| Formula | Space group | Method | Result |
|---|---|---|---|
| triclinic Mn(H2PO4)2·4H2O | #2 | r2SCAN+U+rVV10 | avg. Bader vol. (Mn) 10.0 Å3; avg. Bader vol. (H) 1.6 Å3; avg. Bader vol. (P) 2.8 Å3; avg. Bader vol. (O) 16.9 Å3 |
| monoclinic C10H12N8S2Zn | #15 | r2SCAN+rVV10 | avg. Bader vol. (Zn) 11.6 Å3; avg. Bader vol. (C) 9.0 Å3; avg. Bader vol. (N) 15.3 Å3; avg. Bader vol. (H) 6.4 Å3; avg. Bader vol. (S) 33.6 Å3 |
| monoclinic AuYSrSe3 | #12 | r2SCAN+rVV10 | avg. Bader vol. (Sr) 19.0 Å3; avg. Bader vol. (Y) 14.9 Å3; avg. Bader vol. (Au) 25.3 Å3; avg. Bader vol. (Se) 31.4 Å3 |
| tetragonal PdMnLaSi2 | #119 | r2SCAN meta-GGA | avg. Bader vol. (La) 21.0 Å3; avg. Bader vol. (Mn) 13.4 Å3; avg. Bader vol. (Pd) 20.2 Å3; avg. Bader vol. (Si) 18.9 Å3 |
| orthorhombic Zr5Sc5As6 | #38 | r2SCAN meta-GGA | avg. Bader vol. (Sc) 13.0 Å3; avg. Bader vol. (Zr) 17.3 Å3; avg. Bader vol. (As) 26.8 Å3 |
| monoclinic Pa2IBr8 | #12 | r2SCAN+rVV10 | avg. Bader vol. (Pa) 20.2 Å3; avg. Bader vol. (I) 52.7 Å3; avg. Bader vol. (Br) 39.9 Å3 |
| tetragonal In5LaSr4 | #123 | r2SCAN meta-GGA | avg. Bader vol. (Sr) 21.8 Å3; avg. Bader vol. (La) 26.9 Å3; avg. Bader vol. (In) 43.0 Å3 |
| orthorhombic Hf2CoCaN4 | #63 | r2SCAN meta-GGA | avg. Bader vol. (Ca) 12.0 Å3; avg. Bader vol. (Co) 9.4 Å3; avg. Bader vol. (Hf) 10.6 Å3; avg. Bader vol. (N) 13.7 Å3 |
| cubic AgFe4Hf | #216 | r2SCAN meta-GGA | avg. Bader vol. (Hf) 13.8 Å3; avg. Bader vol. (Fe) 13.2 Å3; avg. Bader vol. (Ag) 17.8 Å3 |
| monoclinic Au3Ta2Ti4C3 | #15 | r2SCAN meta-GGA | avg. Bader vol. (Ti) 9.2 Å3; avg. Bader vol. (Ta) 13.3 Å3; avg. Bader vol. (Au) 23.1 Å3; avg. Bader vol. (C) 12.3 Å3 |
| tetragonal NiLaB4 | #139 | r2SCAN meta-GGA | avg. Bader vol. (La) 18.0 Å3; avg. Bader vol. (Ni) 11.8 Å3; avg. Bader vol. (B) 8.9 Å3 |
| monoclinic Ga3In2Zn | #8 | r2SCAN meta-GGA | avg. Bader vol. (Zn) 16.9 Å3; avg. Bader vol. (In) 23.3 Å3; avg. Bader vol. (Ga) 19.6 Å3 |
| tetragonal VNbCu6Se8 | #111 | r2SCAN meta-GGA | avg. Bader vol. (Cu) 14.8 Å3; avg. Bader vol. (Nb) 14.0 Å3; avg. Bader vol. (V) 10.2 Å3; avg. Bader vol. (Se) 30.3 Å3 |
| tetragonal ZnCu4Ca2Ge3 | #115 | r2SCAN meta-GGA | avg. Bader vol. (Ca) 13.5 Å3; avg. Bader vol. (Cu) 16.1 Å3; avg. Bader vol. (Zn) 16.0 Å3; avg. Bader vol. (Ge) 21.1 Å3 |
| RhSb2O6 | P42/mnm | r2SCAN meta-GGA | avg. Bader vol. (Rh) 12.4 Å3; avg. Bader vol. (Sb) 10.3 Å3; avg. Bader vol. (O) 12.3 Å3 |
| tetragonal Ga8CoY2 | #123 | r2SCAN meta-GGA | avg. Bader vol. (Y) 14.9 Å3; avg. Bader vol. (Co) 14.1 Å3; avg. Bader vol. (Ga) 18.9 Å3 |
| orthorhombic Al3AuBa2 | #69 | r2SCAN meta-GGA | avg. Bader vol. (Ba) 30.3 Å3; avg. Bader vol. (Au) 40.4 Å3; avg. Bader vol. (Al) 27.2 Å3 |
| trigonal CaMg2P2O8 | #147 | r2SCAN meta-GGA | avg. Bader vol. (Ca) 12.3 Å3; avg. Bader vol. (Mg) 5.2 Å3; avg. Bader vol. (P) 2.8 Å3; avg. Bader vol. (O) 17.4 Å3 |
| orthorhombic NiCuRb2O4 | #43 | r2SCAN+U | avg. Bader vol. (Rb) 30.0 Å3; avg. Bader vol. (Cu) 10.4 Å3; avg. Bader vol. (Ni) 13.8 Å3; avg. Bader vol. (O) 18.1 Å3 |
| monoclinic Sn2Na6Se7 | #15 | r2SCAN+rVV10 | avg. Bader vol. (Na) 10.6 Å3; avg. Bader vol. (Sn) 20.6 Å3; avg. Bader vol. (Se) 43.6 Å3 |
| tetragonal Ag3Pt | #123 | r2SCAN meta-GGA | avg. Bader vol. (Pt) 18.1 Å3; avg. Bader vol. (Ag) 16.1 Å3 |
| monoclinic ZrAg2S3 | #12 | r2SCAN meta-GGA | avg. Bader vol. (Ag) 20.6 Å3; avg. Bader vol. (Zr) 12.7 Å3; avg. Bader vol. (S) 25.4 Å3 |
| rhombohedral In2Ir2Mg3 | #166 | r2SCAN meta-GGA | avg. Bader vol. (Mg) 6.3 Å3; avg. Bader vol. (Ir) 34.4 Å3; avg. Bader vol. (In) 21.6 Å3 |
| Gd2Ni2Al | Immm | r2SCAN meta-GGA | avg. Bader vol. (Gd) 18.7 Å3; avg. Bader vol. (Ni) 20.6 Å3; avg. Bader vol. (Al) 16.0 Å3 |
| orthorhombic Ga2NiLa5 | #55 | r2SCAN meta-GGA | avg. Bader vol. (La) 27.3 Å3; avg. Bader vol. (Ni) 27.6 Å3; avg. Bader vol. (Ga) 34.2 Å3 |
| cubic V2Gd2O7 | #227 | r2SCAN+U | avg. Bader vol. (Gd) 13.8 Å3; avg. Bader vol. (V) 7.0 Å3; avg. Bader vol. (O) 12.4 Å3 |
| ZrRhZn | Cmcm | r2SCAN meta-GGA | avg. Bader vol. (Zr) 14.2 Å3; avg. Bader vol. (Rh) 21.9 Å3; avg. Bader vol. (Zn) 14.3 Å3 |
| tetragonal Ru2TiSc | #123 | r2SCAN meta-GGA | avg. Bader vol. (Sc) 9.4 Å3; avg. Bader vol. (Ti) 9.8 Å3; avg. Bader vol. (Ru) 20.9 Å3 |
| triclinic ordered K0.5Li0.5NpBr4 | #2 | r2SCAN+U | avg. Bader vol. (K) 21.8 Å3; avg. Bader vol. (Li) 4.4 Å3; avg. Bader vol. (Np) 22.6 Å3; avg. Bader vol. (Br) 43.3 Å3 |
| monoclinic PuK2RbF6 | #14 | r2SCAN+U | avg. Bader vol. (Rb) 27.1 Å3; avg. Bader vol. (K) 20.4 Å3; avg. Bader vol. (Pu) 19.5 Å3; avg. Bader vol. (F) 18.8 Å3 |
| CeOI | P4/nmm | r2SCAN+rVV10 | avg. Bader vol. (Ce) 19.3 Å3; avg. Bader vol. (O) 13.0 Å3; avg. Bader vol. (I) 44.6 Å3 |
| orthorhombic Ir3Pr2Ge5 | #72 | r2SCAN meta-GGA | avg. Bader vol. (Pr) 19.4 Å3; avg. Bader vol. (Ir) 22.2 Å3; avg. Bader vol. (Ge) 16.3 Å3 |